## MgCdTe2 in Pna2_1
r2SCAN+rVV10 results
bulk modulus K: 40 GPa

## Rb2Rh4SiAs3 in P-4m2
r2SCAN results
bulk modulus K: 38 GPa

## Na2ZrSe2 in P-3m1
r2SCAN+rVV10 results
bulk modulus K: 30 GPa

## Ba3Ta6Si4O26 in P-62m
r2SCAN results
bulk modulus K: 111 GPa

## Cs2Mn4Se5 in I4/m
r2SCAN+rVV10 results
bulk modulus K: 24 GPa

## Zn7BeTeSe7 in P1
r2SCAN results
bulk modulus K: 64 GPa

## Cd2Ge2AsP3 in C2
r2SCAN results
bulk modulus K: 70 GPa

## NaSr2Zr4Zn12 in R3m
r2SCAN+rVV10 results
bulk modulus K: 45 GPa

## ThPo2 in Pnma
r2SCAN results
bulk modulus K: 38 GPa

## TaCr2C2As in P6_3/mmc
r2SCAN results
bulk modulus K: 203 GPa

## Cu2BeSiTe4 in Pmn21
r2SCAN+rVV10 results
bulk modulus K: 62 GPa

## Mg4PI5 in P21/m
r2SCAN results
bulk modulus K: 25 GPa

## CoTeO3 in R-3
r2SCAN+U+rVV10 results
bulk modulus K: 41 GPa

## NaNi2CoO6 in C2/m
r2SCAN+U+rVV10 results
bulk modulus K: 84 GPa

## Rh6InAl4Sn in Immm
r2SCAN results
bulk modulus K: 192 GPa

## PdCu47Ge6 in P1
r2SCAN results
bulk modulus K: 153 GPa